Computed values

With evGW0, we obtain for Ba(SCN)$_2$ (barium thiocyanate) (space group C2/c) a computed energy gap of 6.90 eV.

Calculations on Bi$_{16}$Sn$_{15}$RuO$_{56}$ (space group P-1) with r²SCAN yield a computed energy gap of 0.94 eV.

Calculations on Y$_2$HfCu$_4$Ge$_4$ (space group Immm) with r²SCAN yield a computed energy gap of 0.00 eV.

With HSE, we obtain for Ba$_2$CoO$_4$ (space group P2$_1$/c) a computed energy gap of 3.08 eV.

With HSE06+D3, we obtain for HfSnS$_3$ (space group Pnma) a computed energy gap of 1.41 eV.

Calculations on Th3AsN3 (space group R-3) with HSE yield a computed energy gap of 1.00 eV.

With PBE0, we obtain for Ca$_3$La$_2$Ag$_3$VF$_{18}$ (space group Pm) a computed energy gap of 4.52 eV.

Calculations on PrNi$_2$Ge$_2$ (space group I4/mmm) with r²SCAN (remark: 4f levels left out) yield a computed energy gap of 0.00 eV.

Calculations on Nb$_5$GaSi$_2$ (space group I4/mcm) with r²SCAN yield a computed energy gap of 0.00 eV.

Calculations on In2W3O12 (space group Pbcn) with HSE yield a computed energy gap of 6.20 eV.

With r2SCANh, we obtain for ordered Hg$_{0.0625}$Zn$_{1.9375}$OSe (space group C2) a computed energy gap of 1.63 eV.

With HSE, we obtain for CdC4HO4N3·2H2O (space group P21/c) a computed energy gap of 5.25 eV.